Cl6 Cs1 Ni1 W1 (P3m1, No. 156) / r2SCAN+U+rVV10 / ρ_calc 3.66 g/cm^3 / decomposition energy (negative if stable) 49 meV/atom
LuBi2Se4Cl (C2/m) / r2SCAN+D3 / ρ_calc 7.13 g/cm^3 / decomposition energy (negative if stable) 71 meV/atom
F4 Mn1 (P-1, No. 2) / HSE06 / ρ_calc 3.42 g/cm^3
Cu1 Ga2 Li1 Te4 (I-42m, No. 121) / r2SCAN+rVV10 / ρ_calc 5.37 g/cm^3 / decomposition energy (negative if stable) 23 meV/atom / cohesive energy per atom 3.22 eV per atom
Np2Zr3Si4 (P63/mcm) / r²SCAN / ρ_calc 8.25 g/cm^3 / decomposition energy (negative if stable) 146 meV/atom / cohesive energy per atom 5.62 eV per atom / DOS at the Fermi level 0.53 per eV per atom
SrRu2Ge2 (I4/mmm) / PBE / ρ_calc 7.36 g/cm^3 / decomposition energy (negative if stable) -123 meV/atom / cohesive energy per atom 4.99 eV per atom / DOS at the Fermi level 0.40 per eV per atom
KNiRuO4 (P21/m) / r2SCAN+U / ρ_calc 4.47 g/cm^3 / DOS at the Fermi level 0.06 per eV per atom
F8 Ir1 Pd1 (P42_12, No. 90) / PBE / ρ_calc 3.55 g/cm^3 / decomposition energy (negative if stable) 6 meV/atom / cohesive energy per atom 3.41 eV per atom / DOS at the Fermi level 0.90 per eV per atom
Au1 Cu1 Mg1 Pd1 (P4/nmm, No. 129) / r²SCAN / ρ_calc 10.78 g/cm^3 / decomposition energy (negative if stable) 45 meV/atom / cohesive energy per atom 3.68 eV per atom / DOS at the Fermi level 0.27 per eV per atom
B6 Ca2 Os9 (P6/mmm, No. 191) / PBE / ρ_calc 12.81 g/cm^3 / decomposition energy (negative if stable) 319 meV/atom / cohesive energy per atom 6.80 eV per atom / DOS at the Fermi level 0.96 per eV per atom
Co1 F18 Fe5 Li3 (P321, No. 150) / r2SCAN+U / ρ_calc 3.83 g/cm^3
Cr1 F6 W1 (Fm-3m, No. 225) / r2SCAN+U / ρ_calc 4.66 g/cm^3